Q: What does r2SCAN give for LaMnFeO6 (P312, No. 149)?
A: The calculated min. direct gap is 1.12 eV.

Task: estimate the HSE06 result for YAlO3 perovskite.
Answer: calculated min. direct gap 7.36 eV

Q: What does HSE06 give for Ba2MgO2Cl2 (I4/mmm, No. 139)?
A: The calculated min. direct gap is 4.98 eV.

Q: What does r2SCAN give for ZnAc2HfO6 (I4/m, No. 87)?
A: The calculated min. direct gap is 4.42 eV.

Task: estimate the HSE06 result for CsSrP (P4/nmm, No. 129).
Answer: calculated min. direct gap 2.05 eV

Q: What does HSE06 give for CaZnOSe (P6_3mc, No. 186)?
A: The calculated min. direct gap is 3.24 eV.

Q: What does r2SCAN give for BaFeO2F (P4/mmm, No. 123)?
A: The calculated min. direct gap is 1.05 eV.